First-principles data

Within transition-state theory on HSE06-D3(BJ)//r2SCAN+rVV10, the reaction C4H7O2* + H2O → nPrCOOH + OH* at a full inhibitor layer of butanoic acid (bound by nPrCOOH + OH* → C4H7O2* + H2O; 5.0 per nm²) on non-crystalline HfO2 with 6.7 surface OH groups per square nanometer (1.19 nm² surface unit cell, gas-phase pressure of 10 Pa) (remark: r2SCAN+rVV10 missed its lab check on layers' densities and losses; an upper limit; one patch of a glass that a learned potential made; the adsorbed product is no minimum; the loss may only thin the layer; the products lie above the transition state; the saddle covers only an earlier part of the step; the saddle may be that of another motion; the top comes before the co-reactant splits; with estimated vibrations) is found to have a lg(r_net / s⁻¹) per site, competing pathways excluded, T = 150 °C of -8.1, a lg(r_net / s⁻¹) per site, competing pathways excluded, T = 250 °C of -5.2, a lg(r_net / s⁻¹) per site, competing pathways excluded, T = 350 °C of -3.3 and a lg(r_net / s⁻¹) per site, competing pathways excluded, T = 450 °C of -1.9.